DFT results

| compound | symmetry | system | functional | remark | E_f [eV] |
|---|---|---|---|---|---|
| Ca5NbN4F2 | Amm2 | neutral Ca vacancy (4-fold site), 36-atom cell, from the pure elements | r²SCAN+SOC | doubtful: it includes the strain energy of another functional's geometry | 0.7 |
| Cu3IrMg2 | R-3m, No. 166 | neutral copper monovacancy (V_Cu), 24-site supercell, all Δμ = 0 relative to the elemental phases | MACE-MPA-0 (machine-learned potential) | - | 1.1 |
| Au2AgCsSe2 | C2/m, No. 12 | neutral gold on the cesium site (Au_Cs), 36-site supercell, all Δμ = 0 relative to the elemental phases | PET-MAD-S 1.6 (machine-learned potential) | - | 3.8 |
| Mg3Ni4P4 | C2/m | neutral Mg vacancy (6-fold site), 33-atom cell, from the pure elements | SOGGA | doubtful: it includes the strain energy of another functional's geometry | 1.6 |
| HgZn3S4 | Pm | neutral S vacancy (site 4 of 4), 32-atom cell, from the pure elements | r²SCAN+rVV10 | - | 1.5 |
| Sc2IrCo | Fm-3m | neutral Co vacancy, 32-atom cell, from the pure elements | r2SCAN | - | 0.8 |
| SnSi5C4Ge2 | Pm, No. 6 | neutral silicon monovacancy (V_Si) (site 3 of 5), 24-site supercell, all Δμ = 0 relative to the elemental phases | r2SCAN | - | -1.1 |
| La2HfO5 | Cmcm | neutral H interstitial, 48-atom cell, from the pure elements | SevenNet-l3i5 (machine-learned potential) | - | 0.2 |
| MgCa5 | P-62m, No. 189 | neutral magnesium self-interstitial (Mg_i), 36-atom supercell, Ca-rich conditions | r2SCAN | - | 0.8 |
| AlCo4Mn3 | I4/mmm, No. 139 | neutral manganese on the cobalt site (Mn_Co), 32-site supercell, all Δμ = 0 relative to the elemental phases | SevenNet-0 (machine-learned potential) | doubtful: it relaxed to a cell whose proportions differ from the given one's by over 8% | 0.2 |
| Cd4HgS3Te2 | Cm | neutral Hg-on-Cd antisite (next to 3 S and 1 Te), 30-atom cell, from the pure elements | MS-PBEl | doubtful: it includes the strain energy of another functional's geometry | 0.9 |
| BiSBr | P2_1/m, No. 11 | neutral sulfur monovacancy (V_S), 24-site supercell, all Δμ = 0 relative to the elemental phases | rVV10 | - | 1.6 |
| W2Ru3Co3 | P-6m2 | neutral W-on-Co antisite, 24-atom cell, from the pure elements | HSE06 | doubtful: it includes the strain energy of another functional's geometry | 0.3 |
| GdV4Mn3O12 | Im-3 | neutral V vacancy, 40-atom cell, from the pure elements | PBEsol | - | 2.6 |
| In3AuMg12 | P4/mmm, No. 123 | neutral magnesium monovacancy (V_Mg) (site 5 of 5), 32-site supercell, all Δμ = 0 relative to the elemental phases | PBEsol | - | 0.8 |
| SnPbSTe | P-1, No. 2 | neutral hydrogen at an interstitial site (H_i), 32-site supercell, all Δμ = 0 relative to the elemental phases | SOGGA | doubtful: it includes the strain energy of another functional's geometry | 0.7 |
| Ni8Si | I4/mmm | neutral Si-on-Ni antisite (next to 10 Ni and 2 Si), 27-atom cell, Ni-rich | r²SCAN+rVV10 | doubtful: it includes the strain energy of another functional's geometry | 0.4 |
| Co5Ga3 | Cmmm | neutral Ga vacancy (14-fold site), 32-atom cell, Co-rich | PBEsol | - | 2.0 |
| Al6GaAs6Sb | Cm, No. 8 | neutral arsenic on the aluminum site (As_Al) (site 2 of 6), 42-site supercell, all Δμ = 0 relative to the elemental phases | r2SCAN | - | 2.5 |
| TaCl3Br | Immm | neutral Br interstitial, 30-atom cell, from the pure elements | r²SCAN+D3(BJ)-ATM | doubtful: it includes the strain energy of another functional's geometry | 1.3 |
| AlIn4P2Sb3 | P1, No. 1 | neutral phosphorus monovacancy (V_P) (next to 4 In), 30-site supercell, all Δμ = 0 relative to the elemental phases | r2SCAN | - | 2.3 |
| Sr2LaMn2O7 | I4mm | neutral La vacancy, 48-atom cell, from the pure elements | PBEsol | doubtful: two programs disagree under PBEsol | 7.1 |
| TlPdLa | P31m, No. 157 | neutral nitrogen at an interstitial site (N_i), 27-site supercell, all Δμ = 0 relative to the elemental phases | PET-OMat-S (machine-learned potential) | - | -0.7 |
| Na2B2Se7 | P-1, No. 2 | neutral oxygen at an interstitial site (O_i), 44-site supercell, all Δμ = 0 relative to the elemental phases | MACE-MPA-0+D3(BJ) (machine-learned potential) | - | -1.7 |
| TiZr3As4 | P3m1, No. 156 | neutral arsenic monovacancy (V_As) (site 1 of 4), 32-site supercell, all Δμ = 0 relative to the elemental phases | HSE06 | doubtful: it includes the strain energy of another functional's geometry | 3.8 |
| monoclinic PbSeO4 | - | neutral oxygen monovacancy (V_O) (site 3 of 4), 24-site supercell, all Δμ = 0 relative to the elemental phases | r2SCAN | - | 1.1 |
| Bi2Sc2Sr2S | I4/mmm, No. 139 | neutral strontium on the bismuth site (Sr_Bi), 35-site supercell, all Δμ = 0 relative to the elemental phases | PET-OMat-S (machine-learned potential) | - | 3.8 |
| Ni2YCaAs2 | P-3m1, No. 164 | neutral calcium monovacancy (V_Ca), 24-site supercell, all Δμ = 0 relative to the elemental phases | LDA | doubtful: it includes the strain energy of another functional's geometry | 4.1 |
| Pt2SnTiSe8 | P3m1, No. 156 | neutral tin on the platinum site (Sn_Pt) (site 1 of 2), 36-site supercell, all Δμ = 0 relative to the elemental phases | PET-OMat-S (machine-learned potential) | doubtful: it includes the strain energy of another functional's geometry | 0.3 |
| Ti3Si2 | P4/mbm, No. 127 | neutral oxygen at an interstitial site (O_i), 30-atom supercell, Ti-rich conditions | SevenNet-l3i5 (machine-learned potential) | - | -4.7 |
| InCu2Se2S | Cc, No. 9 | neutral sulfur on the selenium site (S_Se) (next to 2 Cu and 2 In), 36-site supercell, all Δμ = 0 relative to the elemental phases | PBEsol | - | -0.2 |
| SnSi4 | Cm, No. 8 | neutral silicon on the tin site (Si_Sn), 30-atom supercell, Sn-rich conditions | r2SCAN | - | -0.4 |